Calculated properties

At the HSE06@PBE level, monoclinic Li2SO3 (space group Cc) shows a calculated energy band gap of 6.31 eV.
At the PBEsol level, rhombohedral indium chloride (In5Cl9) (space group R-3c) (remark: doubtful) shows a hole effective mass (harmonic mean over directions) of 2.879 mₑ.